Mn7Al2 (P-3m1); HSE03; total magnetic moment per atom: 3.22 μ_B/atom
Mo2TiS3Se3 (R3), on the lattice of Zr2TiS3Se3; PBEsol+SOC; total magnetic moment per atom: 0.24 μ_B/atom
ScRuCo₂C (P4/mmm, No. 123), +2% biaxial strain in the (001) plane; TASK; total magnetic moment per atom: 0.34 μ_B/atom
Li₂OsCl₆ (R-3, No. 148); r²SCAN+D3(BJ)+SOC; total magnetic moment per atom: 0.20 μ_B/atom
SrCu₂F₆ (P-31m, No. 162), on the lattice of SrNi2F6; r²SCAN+rVV10; total magnetic moment per atom: 0.22 μ_B/atom
2H-VSe₂; r²SCAN+SOC; total magnetic moment per atom: 0.33 μ_B/atom
infinite-layer CaFeO₂ (P4/mmm, No. 123), on the lattice of CaCuO2; r²SCAN+SOC; total magnetic moment per atom: 0.87 μ_B/atom
Hg5MnSe2Te4 (P3m1); rMGGAC (remark: not the ground state); total magnetic moment per atom: 0.42 μ_B/atom
TiZnNi₆ (Cmmm, No. 65), on the lattice of ZrTiNi6; r²SCAN+rVV10; total magnetic moment per atom: 0.23 μ_B/atom
Fe₃PtNi₂ (P3m1, No. 156); LAK; total magnetic moment per atom: 1.77 μ_B/atom
CrN (P6₃mc, No. 186), on the lattice of MoN; GGA-PBEsol (remark: doubtful); total magnetic moment per atom: 0.05 μ_B/atom
MnPtCu₂ (I4/mmm, No. 139), +4.5% uniaxial strain along [110]; MGGAC; total magnetic moment per atom: 1.11 μ_B/atom
MnZnSe₂ (P-4m2, No. 115); LDA (VWN) (remark: not the ground state); total magnetic moment per atom: 1.25 μ_B/atom
Nd₂Ni₂GeSi (P-6m2, No. 187); HSE; total magnetic moment per atom: 1.10 μ_B/atom
CaMgVI₆ (P312, No. 149), +2% biaxial strain in the (0001) plane; r²SCAN+D3(BJ); total magnetic moment per atom: 0.33 μ_B/atom
VNiIrPt (Pmmm, No. 47); PBEsol+SOC; total magnetic moment per atom: 0.06 μ_B/atom